DFT-PBEsol gives PbTi10Si (C2/m) (remark: doubtful: it relaxed to a cell whose proportions differ from the given one's by over 8%) a longitudinal wave velocity of the polycrystalline aggregate of 5.282 km s⁻¹, a S-wave velocity of the polycrystalline material of 2.384 km s⁻¹ and a θ_D from elastic constants of 313.6 K. DFT (r2SCAN) gives TiZr2Ca3N6 (C2/m) a ⟨d⟩ from the Ca site to its 6 NNs of 2.467 Å. DFT-PBEsol gives GaAlN2 (R-3m) (+0.8% uniaxial strain along [11-20]) an elastic strain energy of 0.758 meV atom⁻¹ and an axial stress under uniaxial loading (tensile positive) of 3.559 GPa. DFT-PBEsol predicts that YInSe3 (P21/m) has a bulk modulus of 25 GPa. DFT (r2SCAN) predicts that GaK4I5 (I4) has a formation energy per atom of -1.54 eV per atom. DFT (r2SCAN) predicts that LaTeF (P4/nmm) has a theoretical min. direct gap of 1.072 eV. SevenNet-0 (machine-learned potential) gives Co4La2SbAs3 (Amm2) an average volume per atom of 18.2 Å^3/atom. PET-MAD-S 1.6 (machine-learned potential) predicts that AlB2N3 (I-4m2) has an orientation-averaged phonon thermal conductivity at 300 K of 197.8 W/(m·K), a lattice thermal conductivity κ_⊥ (normal to c) at 300 K of 229.5 W/(m·K) and an average κ_L at 300 K (isotopically pure) of 212.4 W/(m·K). DFT-PBEsol predicts that V5Cr (Cmmm) has a DOS within ~0.4 eV of E_F of 1.410 states/eV per atom, a Voigt–Reuss–Hill shear modulus of 31.93 GPa, a Young's modulus E in the Hill approximation of 91.15 GPa, a Poisson's ratio (Hill) of 0.427, a longitudinal wave velocity of the polycrystalline aggregate of 6.107 km s⁻¹ and a S-wave velocity of the polycrystalline material of 2.177 km s⁻¹. MACE-MPA-0 (machine-learned potential) gives PtCuMoTa (Pmmm) an average volume per atom of 15.1 Å^3/atom. DFT-PBEsol gives NiRhSrBaO6 (F-43m) a crystal density of 6.699 g/cm³ and a ⟨d⟩ from the Rh site to its 6 NNs of 1.952 Å. DFT-PBEsol predicts that SrBi2HfO6 (R3) (remark: doubtful) has a harmonic average of the effective mass of holes over crystal directions of 2.596 m_e. hybrid DFT (HSE06) gives Au2CdSiSe2Te2 (Fmm2) a theoretical min. direct gap of 0.326 eV. QSGW predicts that CsBe4P3 (P4/mmm) (+2% uniaxial strain along [100]) has a theoretical electronic band gap of 1.69 eV. r2SCAN+D3(BJ) predicts that GaAlTe3 (P21/m) has a m_e* of 0.28 m_e. B3LYP gives Ba6Se3TeS2 (C2/m) (-3% biaxial strain in the (001) plane) a theoretical electronic band gap of 2.94 eV.